With r2SCAN, we obtain for GdTi6Sn4 (space group R-3m) a modulus of rigidity (G) of 56 GPa and a Young's modulus of 141 GPa.